Relaxed structures from a DFT study of the reaction CH3CH2OH* → CH3CH2O* + H* on Mo(110) precovered with 1.7 PhEt per nm²

They can include metastable forms and reference structures, such as a clean host or a free molecule. Learned potentials proposed many of the starting structures, and made any amorphous part.

A slab (C24H30Mo100), relaxed in rev-vdW-DF2 with the first 50 atoms held:
154
Lattice="13.6343 0 0 -4.5448 12.8545 0 0 0 25" pbc="T T F"
Mo 0 0 6
Mo 2.727 0 6
Mo 5.454 0 6
Mo 8.181 0 6
Mo 10.907 0 6
Mo -0.909 2.571 6
Mo 1.818 2.571 6
Mo 4.545 2.571 6
Mo 7.272 2.571 6
Mo 9.998 2.571 6
Mo -1.818 5.142 6
Mo 0.909 5.142 6
Mo 3.636 5.142 6
Mo 6.363 5.142 6
Mo 9.089 5.142 6
Mo -2.727 7.713 6
Mo 0 7.713 6
Mo 2.727 7.713 6
Mo 5.454 7.713 6
Mo 8.181 7.713 6
Mo -3.636 10.284 6
Mo -0.909 10.284 6
Mo 1.818 10.284 6
Mo 4.545 10.284 6
Mo 7.272 10.284 6
Mo 0.909 1.286 8.226
Mo 3.636 1.286 8.226
Mo 6.363 1.286 8.226
Mo 9.089 1.286 8.226
Mo 11.816 1.286 8.226
Mo 0 3.856 8.226
Mo 2.727 3.856 8.226
Mo 5.454 3.856 8.226
Mo 8.181 3.856 8.226
Mo 10.907 3.856 8.226
Mo -0.909 6.427 8.226
Mo 1.818 6.427 8.226
Mo 4.545 6.427 8.226
Mo 7.272 6.427 8.226
Mo 9.999 6.427 8.226
Mo -1.818 8.998 8.226
Mo 0.909 8.998 8.226
Mo 3.636 8.998 8.226
Mo 6.363 8.998 8.226
Mo 9.089 8.998 8.226
Mo -2.727 11.569 8.226
Mo 0 11.569 8.226
Mo 2.727 11.569 8.226
Mo 5.454 11.569 8.226
Mo 8.181 11.569 8.226
Mo 2.739 0.007 10.447
Mo -0.904 2.558 10.438
Mo 7.282 2.571 10.436
Mo 0.915 5.137 10.438
Mo 9.109 5.145 10.45
Mo 2.735 7.711 10.433
Mo -3.629 10.28 10.445
Mo 4.553 10.28 10.45
Mo 0.911 12.838 10.446
Mo 8.167 0.002 10.463
Mo 10.892 0.015 10.457
Mo 1.803 2.569 10.46
Mo 4.541 2.574 10.477
Mo 9.996 2.585 10.462
Mo -1.804 5.125 10.47
Mo 6.379 5.136 10.462
Mo 3.623 5.156 10.45
Mo -0.006 7.717 10.472
Mo 5.457 7.706 10.46
Mo 8.177 7.698 10.451
Mo 10.887 7.715 10.452
Mo -0.912 10.299 10.456
Mo 1.83 10.277 10.464
Mo 7.285 10.28 10.463
Mo -4.526 12.845 10.473
Mo 0.924 1.273 12.591
Mo 3.636 1.261 12.567
Mo 11.841 1.28 12.573
Mo 10.928 3.833 12.586
Mo 5.433 3.873 12.58
Mo -0.934 6.442 12.573
Mo 4.563 6.422 12.587
Mo 7.27 6.433 12.581
Mo 10.008 6.412 12.581
Mo 0.951 9 12.57
Mo 3.644 8.993 12.591
Mo 6.35 8.993 12.588
Mo 5.477 11.53 12.597
Mo 0.018 11.553 12.576
Mo 2.764 11.551 12.596
Mo 8.124 11.586 12.607
Mo 6.383 1.273 12.679
Mo 9.129 1.261 12.744
Mo 8.194 3.837 12.685
Mo 0.022 3.869 12.706
Mo 1.837 6.417 12.685
Mo -1.773 8.979 12.745
Mo 9.106 8.999 12.687
Mo -2.732 11.551 12.696
Mo 2.756 3.831 12.753
C 6.519 2.969 14.579
C 0.24 5.659 14.587
C 9.293 10.712 14.584
C 7.552 0.744 14.835
C 1.264 3.431 14.836
H 5.632 3.595 14.834
H -0.652 6.279 14.838
C -1.89 10.549 14.828
H 8.393 11.322 14.846
C 8.871 1.35 14.937
C 6.346 1.535 14.857
C 8.966 2.795 14.911
C 7.801 3.62 14.868
C 2.587 4.032 14.938
C 0.054 4.225 14.87
C 2.689 5.48 14.89
C 1.522 6.303 14.875
C 10.33 8.491 14.882
C -1.986 9.097 14.93
C 9.145 9.288 14.878
C -3.064 11.396 14.864
H 4.218 1.466 15.162
H 1.181 2.403 15.205
H 3.634 5.926 15.222
H 10.25 7.446 15.208
H -0.95 10.988 15.188
H 2.925 12.553 15.166
H 9.898 3.235 15.271
H 7.815 4.604 15.341
H 1.556 7.304 15.308
H 8.222 8.907 15.318
H 9.676 0.779 15.406
H -1.176 8.558 15.428
H 0.604 0.387 15.476
H 3.369 3.476 15.46
H 11.648 4.36 15.485
H 0.526 12.813 15.533
H 2.372 0.34 15.632
C 5.141 1.056 15.631
H 12.344 2.731 15.631
C -1.075 3.804 15.784
C -3.09 12.6 15.778
C 5.177 1.453 17.113
H 5.22 2.547 17.23
C -0.766 4.078 17.262
C -3.237 12.216 17.257
H -0.565 5.147 17.432
H 9.477 11.635 17.424
H 6.064 1.028 17.606
H 4.282 1.089 17.641
H 0.122 3.514 17.587
H -2.386 11.6 17.589
H 1.265 0.257 17.895
H 12.023 3.784 17.904
